Calculated properties

| formula | symmetry | method | remark | result |
|---|---|---|---|---|
| LaPdAuZn | R3m | DFT (r2SCAN) | - | electrons per atom (filled shells, Au 5d) 9.6; band centre from the Fermi level (filled shells, Au 5d) -5.16 eV; electrons per atom (filled shells, Zn 3d) 10; band centre from the Fermi level (filled shells, Zn 3d) -7.57 eV |
| rhombohedral Ag2 Al3 | R-3m, rhombohedral | DFT (r2SCAN) | - | volume 16.4 Å³ per atom |
| NbRh3Zn2 | P4/mmm | DFT (r2SCAN) | - | unscreened plasma energy of free electrons 3.17 eV; lowest plasmon 13.27 eV; sunlight absorbed by an opaque piece 44 %; daylight through a 10 nm film 22 %; width of hyperbolic range 0.00 eV; mean interband ε2 from 800 to 2500 nm 40 |
| monoclinic Al1 Ba1 Cl5 | C2/c, monoclinic | r2SCAN+rVV10 | - | electrons per atom (filled shells, Ba 5p) 6.0; band centre from the valence band top (filled shells, Ba 5p) -10.85 eV; electrons per atom (filled shells, Al 3p) 1.4; electrons per atom (filled shells, Cl 3p) 5.6; band centre from the valence band top (filled shells, Cl 3p) -1.64 eV |
| C5H9CdClN2S3 | P-1 | r2SCAN+rVV10 | - | elastic constant (C44) 5.5 GPa; elastic constant (C55) 5.8 GPa; elastic constant (C66) 7.8 GPa; elastic constant (C14) -1.0 GPa; elastic constant (C15) -0.5 GPa; elastic constant (C16) 3.7 GPa |
| tetragonal Ga4 La2 Sn1 Zn3 | P-4m2, tetragonal | DFT (r2SCAN) | - | states at the Fermi level per eV per atom of its element (La 5d) 0.30; states at the Fermi level per eV per atom of its element (La 4f) 0.10; states at the Fermi level per eV per atom of its element (Zn 3d) 0.010; states at the Fermi level per eV per atom of its element (Ga 4s) 0.026; states at the Fermi level per eV per atom of its element (Ga 4p) 0.23; states at the Fermi level per eV per atom of its element (Sn 5s) 0.060 |
| orthorhombic C1 Ge1 Sn1 Y4 | Cmcm, orthorhombic | hybrid DFT (HSE06) | - | theoretical band gap with spin-orbit coupling 0.00 eV |
| monoclinic Br6 Np1 Pb1 | C2/m, monoclinic | r2SCAN+rVV10 | - | hole mass within layers 1.2 m_e; hole density of states mass 2.8 m_e; effective density of valence states at 300 K 1.1e+20 per cm³; distance to the next valence band of its spin 0.07 eV; distance to the valence top of the other spin 0.37 eV |
| MnP-type MoAs | Pnma, orthorhombic | DFT (r2SCAN) | - | shear modulus 86.6 GPa; Young's modulus 224 GPa; Poisson ratio 0.29; density 8.72 g/cm³; hydrostatic bulk modulus 176 GPa; universal anisotropy index 0.57 |
| tetragonal In1 N1 Sc2 Y1 | P4/mmm, tetragonal | DFT (r2SCAN) | metallic, and in good metals electrons carry most of the heat | electronic thermal conductivity by Wiedemann Franz at 300 K 29 W/(m K); bulk over shear modulus 1.31; longitudinal sound speed 6.30 km/s; transverse sound speed 3.87 km/s; mean sound speed 4.28 km/s; Debye temperature 475 K; minimum lattice thermal conductivity 1.1 W/(m K) |
| RuRhPdPt | P4mm | DFT (r2SCAN) | - | plasma frequency 6.71 eV; rms Fermi velocity 5.25 ×10⁵ m/s; resistivity times mean free path 6.01 ×10⁻¹⁶ Ω m²; lowest plasma frequency 5.41 eV; highest plasma frequency 7.27 eV; resistivity times mean free path along best axis 5.01 ×10⁻¹⁶ Ω m² |
| tetragonal In1 Pt4 Rh4 | I4/mmm, tetragonal | DFT (r2SCAN) | - | states at the Fermi level per eV per atom of its element (Rh 4d) 1.91; states at the Fermi level per eV per atom of its element (Pt 5d) 0.84; states at the Fermi level per eV per atom of its element (In 5s) 0.033; states at the Fermi level per eV per atom of its element (In 5p) 0.10 |
| C2H7NO2S | P21/c | r2SCAN+rVV10 shifted to the HSE06 gap | - | refractive index at 589 nm (along c) 1.57; refractive index at 589 nm (along b) 1.59; refractive index at 589 nm (perpendicular to the bc plane) 1.60 |
| orthorhombic Al1 Cu2 Ga2 Sr1 | Cmcm, orthorhombic | DFT (r2SCAN) | - | field gradient Vzz (Al) 1.23 ×10²¹ V/m²; field gradient's asymmetry (Al) 0.77; quadrupole coupling size (Al) 4.37 MHz; highest NQR line (Al) 1.20 MHz |
| tetragonal Au3 In4 La2 Pd1 | P-4m2, tetragonal | DFT (r2SCAN) | - | unscreened plasma energy of free electrons 4.43 eV; least unscreened plasma energy over polarisations 3.82 eV; lowest plasmon 10.62 eV; plasmonic quality −ε1/ε2 at 633 nm 0.58; sunlight absorbed by an opaque piece 39 %; daylight through a 10 nm film 39 % |
| monoclinic Cl5 Hg1 Rb1 Sr1 | C2/c, monoclinic | r2SCAN+rVV10 | - | formation energy -1.94 eV per atom |